Calculations on IrSbTe (P213) with hybrid DFT (HSE06) yield a volume of 21.9 Å3/atom. Calculations on Cs2Y2S3Te (P3m1, no. 156) with r²SCAN+D3(BJ)-ATM yield a computed maximum gap around the Fermi energy of 1.255 eV and a computed gap between the highest occupied and lowest unoccupied levels of 1.255 eV. Calculations on N substituting for Ge (site 3 of 6) in Sn3Ge3Si (Cm) (16.7% N) with hybrid DFT (HSE06) yield a density of states N(E) averaged over approximately E_F ± 0.4 eV of 0.121 states/eV per atom. Calculations on the neutral palladium self-interstitial in Hf2ZrPd4Si4 (C2/m, no. 12) (33-atom supercell, referenced to the pure elements) with WC (remark: doubtful: it includes the strain energy of another functional's geometry) yield an energy of formation of 2.21 eV. Calculations on D019 Ti3In (P63/mmc) with DFT-PBEsol yield a density of states N(E) averaged over approximately E_F ± 0.4 eV of 1.247 states/eV per atom. Calculations on Hf4C3(10-11) surface (R-3m, no. 166) (8.5 Å thick) with DFT-PBEsol yield a density of states N(E) averaged over approximately E_F ± 0.2 eV of 0.713 states/eV per atom. With HISS, we obtain for In3Ga2As4Sb(11-20) surface (R3m, no. 160) (8.5 Å thick) a VBM depth below vacuum of 5.46 eV. Calculations on RbIrTe2(11-20) surface (R-3m, no. 166) (6.2 Å thick) with SCAN yield an E_vac − E_F of 3.33 eV. Calculations on Ba2PbBr3I3 (P-62m) with hybrid DFT (HSE06) (remark: doubtful: the cell and its end members may not have kept one structure) yield a BaBrI–PbBrI mixing energy (P-62m endmembers as reference) of 12.05 meV per atom. With DFT-PBEsol, we obtain for Mg3Ir2Ag (P4/mmm, no. 123) a frequency of the lowest Γ-point optical mode (negative values denote imaginary frequencies) of 87.38 cm^-1. Calculations on Sc3CoIn (P6_3/mmc, no. 194) with DFT-PBEsol yield a density of states N(E) averaged over approximately E_F ± 0.4 eV of 0.854 states/eV per atom. Calculations on MoCo5(10-10) surface (P-62m, no. 189) (11.3 Å thick) with DFT (LDA) yield a computed electronic band gap of 0.00 eV. Calculations on CoNi5 (P2/m, no. 10) with SOGGA yield a net magnetization of 0.82 Bohr magnetons per atom. Calculations on BaAlGaO4 (P6_3, no. 173) with DFT-PBEsol yield an electron band mass of 0.41 m0. With DFT (r2SCAN), we obtain for neutral titanium on the gallium site (next to 1 Cu, 3 Ga and 7 Ti) in Ti3CuGa3 (C2/m, no. 12) (cell size N_atoms = 42) a density of states N(E) averaged over approximately E_F ± 0.4 eV of 0.691 states/eV per atom. Calculations on lead-site titanium in PbO2 (Pnma, no. 62) (1 of 8 replaced) with DFT-PBEsol yield a density of states N(E) averaged over approximately E_F ± 0.4 eV of 0.396 states/eV per atom. Calculations on a neutral oxygen monovacancy (site 2 of 4) in MgFeCr4O8 (Imm2, no. 44) (cell size N_atoms = 28) with DFT-PBEsol yield a mean radial displacement of the defect's first coordination shell (positive outward) of -0.118 Å and a displacement d_max of the most displaced host atom of 0.258 Å. Calculations on the neutral argon interstitial in MgZr3C2 (P6_3/mmc, no. 194) (cell size N_atoms = 36) with r²SCAN+D3(BJ)-ATM yield a density of states N(E) averaged over approximately E_F ± 0.4 eV of 0.478 states/eV per atom. With hybrid DFT (HSE06), we obtain for a neutral Y vacancy (site 3 of 3) in LaY3O6 (R3) (70-atom cell, from the pure elements) an energy of formation of 13.96 eV. With PET-OMAD-S+D3(BJ) (machine-learned potential), we obtain for silicon-site germanium in chalcopyrite MgSiAs2 (I-42d, no. 122) (1 of 16 replaced) a substitutional energy of 0.24 eV. Calculations on a neutral zinc monovacancy (site 4 of 6) in MgZn6S7 (R3m, no. 160) (cell size N_atoms = 42) with hybrid DFT (HSE06) (remark: doubtful: the moment doesn't fit the electron count, so bands are partly filled on this k-mesh) yield a computed maximum gap around the Fermi energy of 2.724 eV, a computed gap between the highest occupied and lowest unoccupied levels of 0.000 eV, a total spin magnetic moment of the cell of 1 Bohr magnetons and a maximum local spin moment of 0.359 Bohr magnetons. With SevenNet-0 (machine-learned potential), we obtain for the (10-10) surface of TiNiGa (P-62m) (5.8 Å film) a surface formation energy of 1.82 J/m2. Calculations on Cl substituting for P in Nb4InC2P (P-6m2) (1 in 4) with SOGGA yield a substitutional energy of 1.44 eV. Calculations on scandium-site titanium (next to 6 Cl) in Sc7BCl12 (R-3, no. 148) (1 of 14 replaced) with MACE-MPA-0 (machine-learned potential) yield a substitutional energy of 1.31 eV.